Calculated properties

| compound | system | functional | remark | segregation energy from the sixth atomic layer to the top atomic layer, negative if favourable [eV] | segregation energy from the sixth atomic layer to the second atomic layer, negative if favourable [eV] | ΔE_seg from layer 6 to layer 3, negative when the atom prefers layer 3 [eV] | E_seg, 6th → 4th layer (negative if favorable) [eV] |
|---|---|---|---|---|---|---|---|
| InAs(110) surface without adsorbates | neutral Be atom on In's site, A = 1.57 nm² per surface cell | RPBE//r²SCAN+rVV10 | r2SCAN+rVV10 missed its lab check; may include the trapping of the dopant's carrier | 0.33 | 0.25 | 0.00 | 0.00 |